First-principles data

Task: estimate the hybrid DFT (HSE06) result for ordered W0.5Mo0.5O3 in P21/c.
Answer: energy of formation -2.00 eV per atom

Q: What does the study of a defect (r2SCAN+rVV10, against HSE06's band edges, with one trapped carrier's self-interaction removed) give for Li on Be's site in NaBeAlTe3 in Cc?
A: The defect's formation energy in mid-gap, under the growth that favours it is -0.23 eV.

Task: estimate the r2SCAN+rVV10 result for CsIr4Al3Ge in P4/nmm.
Answer: volume 18.0 Å³ per atom

Task: estimate the r2SCAN+rVV10 result for the lithium gallium carbide Li11Ga4C24 in P-3m1.
Answer: density 2.63 g/cm³, energy above competing phases 34 meV/atom, cohesive energy 5.59 eV/atom and states at Fermi level 0.15 per eV per atom

Task: estimate the DFT (PBEsol) result for Cd2ZnBeTe4 in Pc.
Answer: volume 29.0 Å³ per atom

Q: What does DFT (r2SCAN) give for the (301) surface of Pt3Ge in I4/mcm?
A: The work function is 5.02 eV.

Q: What does DFT (r2SCAN) give for the (10-11) eta-Fe5Si3 surface?
A: The surface energy is 1.98 J/m².

Q: What does GW (G0W0 from r2SCAN) give for Li3AlO3 in C2221?
A: The computed band gap is 8.31 eV.

Task: estimate the DFT (r2SCAN) result for Al2CaLi2MgN4 in Pc.
Answer: computed band gap 3.82 eV

Task: estimate the r2SCAN+rVV10 result for KCa7GaSn6Te7O42 in P3.
Answer: computed band gap 3.38 eV

Q: What does r2SCAN+U+rVV10 give for beta-O5V2 in P21/m?
A: The shear modulus is 48 GPa and the Young's modulus is 116 GPa.

Task: estimate the DFT (r2SCAN) result for ordered Hf0.75Zr0.25Ni in Imm2.
Answer: net moment 0.00 μB per atom

Task: estimate the DFT (r2SCAN) result for the (110) face of barium tantalum oxide BaTa2O6 in Fm-3m.
Answer: ionization potential 5.13 eV

Task: estimate the r2SCAN+rVV10 result for the calcium gold nitride Ca3AuN in Pm-3m.
Answer: shear modulus 32 GPa and Young's modulus 83 GPa

Q: What does RPBE against the same mixture relaxed again give for the hafnium mercury nitride Hf3Hg2N2 in R-3m (compare: mixture)?
A: The energy in RPBE above the mixture of its competing phases is 100 meV per atom.

Q: What does DFT (r2SCAN) give for intermetallic HfNbAl2 in I4/mmm?
A: The mean energy of a set of vacancies is 1.99 eV.

Task: estimate the DFT (r2SCAN) result for intermetallic Sc3PdAl2 in Fd-3m.
Answer: largest atomic moment 0.15 μB, magnetisation 0.08 T, size of the spin polarisation at Fermi level 59 % and lead of parallel spins over the best other order 6 meV per magnetic atom

Q: What does DFT-LDA give for the rhodium iridium germanide RhIrGe2 in Pmn21?
A: The energy of formation is -0.47 eV per atom.

Task: estimate the DFT (r2SCAN) result for Cu2GeHgS2Te2 in Fmm2.
Answer: energy of formation -0.22 eV per atom

Q: What does DFT (r2SCAN) give for the bismuth oxide Bi2O3 in P42/n?
A: The energy above competing phases is 15 meV/atom.

Task: estimate the DFT (r2SCAN) result for the (021) face of edgarbaileyite (Hg6O7Si2).
Answer: surface energy 0.28 J/m²

Task: estimate the DFT (r2SCAN) result for the (100) face of lutetium scandium arsenide LuScAs2 in I41/amd.
Answer: surface energy 0.76 J/m²

Q: What does DFT (r2SCAN) give for the copper aluminum selenide Cu6Al19Se32 in Cm (remark: the magnetic order is undecided)?
A: The net moment is 0.00 μB per atom.

Task: estimate the DFT (r2SCAN) result for the indium hafnium zirconium nitride In14Hf7Zr13N30 in Pm.
Answer: energy of formation -1.31 eV per atom